First-principles data

Calculations on a (001) slab of calcium arsenide CaAs2 (space group No. 62) (15.5 Å thick film) with r2SCAN yield a work function of 3.47 eV. With HSE06, we obtain for the (110) surface of SrMgLaIn (space group P4mm) (13.9 Å film) a work function of 3.23 eV. With vdW-DF-C09, we obtain for intermetallic Ir2RhCo3(11-20) surface (space group No. 156) (6.6 Å thick film) a work function of 4.45 eV. Calculations on the (11-20) surface of LaY4Se5 (space group R-3m) (6.1 Å film) with r2SCAN yield a work function of 2.63 eV. Calculations on intermetallic Sc2CoAl3(10-10) surface (space group No. 194) (4.5 Å thick film) with r2SCAN yield a work function of 3.54 eV. With rSCAN, we obtain for the (100) surface of marcasite FeS2 (space group Pnnm) (8.8 Å film) (remark: doubtful) a work function of 4.82 eV. Calculations on intermetallic AuBi(001) surface (space group No. 70) (11.6 Å thick film) with HISS yield a work function of 4.67 eV. Calculations on As_S in a sheet of copper vanadium sulfide Cu2VS4 (sublattice concentration 1/16) with vdW-DF-cx (remark: doubtful) yield a work function of 5.77 eV. Calculations on intermetallic Hf5PtZn4(101) surface (space group No. 123) (9.7 Å thick film) with r2SCAN+D3(BJ)-ATM+SOC yield a work function of 4.17 eV. With HISS, we obtain for the (001) surface of ZrPtSi2 (space group Cmcm) (3.9 Å film) a work function of 4.50 eV. Calculations on V_Se^0 (next to 1 Hf and 2 Zr) in a sheet of Hf2ZrS4Se2 (27-atom supercell) with r2SCAN+D3(BJ)-ATM yield a work function of 4.92 eV. With r2SCAN, we obtain for intermetallic ZrIn2Ga(100) surface (space group No. 139) (4.1 Å thick film) a work function of 3.94 eV.